Computed values

r²SCAN+rVV10 run on Si(111), with one H on each top Si atom, etch step (*Si)3Si• + NF3(g) → (*Si)3SiF + NF2(g) (the dangling bond taking F from NF3), 1.15 nm² cell finished: change in the cell's outward dipole (at the transition state, from the surface before the step) = 0.01 e Å, Hirshfeld charge of the reacting Si atom (at the transition state) = 0.04 e, Hirshfeld charge of the reacting N atom (at the transition state) = 0.21 e, Hirshfeld charge of the reacting F atom (at the transition state) = -0.12 e, change in the cell's outward dipole (after the step, with any gaseous product gone, from the surface before the step) = -0.12 e Å
r²SCAN+rVV10 run on amorphous SiO2 with 4.1 OH per nm², etch step (*O)2SiF2 + NH3(g) → (*O)SiF2(NH2) + *OH (NH3 breaking the Si-O back bond; once the site has reacted with 1 HF), at the Si that starts bonded to F at 1.57, F at 1.58, O at 1.59 and O at 1.61 Å, whose 1.59 Å bond breaks, 1.45 nm² cell (remark: one patch of a glass that a learned potential made; one site of one small amorphous model; other bonds change too; the saddle covers only part of the step; the surface is metastable, as it has a lower form) finished: change in the cell's outward dipole (at the transition state, from the surface before the step) = 0.13 e Å
r²SCAN+rVV10 run on amorphous Si3N4 with 4.3 NH2 and 4.3 NH per nm², etch step (*N)3Si(NH2) + HF(g) → (*N)2SiF(NH2) + *NH (HF breaking the Si-N back bond, with a neighbouring group of the surface as the proton's relay), at the Si that starts bonded to N at 1.72, N at 1.75, N at 1.77 and N at 1.77 Å, whose 1.77 Å bond breaks, 1.16 nm² cell (remark: one patch of a glass that a learned potential made; one site of one small amorphous model; the saddle covers only a later part of the step; the surface is metastable, as it has a lower form) finished: change in the cell's outward dipole (at the transition state, from the surface before the step) = -0.01 e Å, Hirshfeld charge of the reacting Si atom (at the transition state) = 0.51 e, Hirshfeld charge of the reacting F atom (at the transition state) = -0.17 e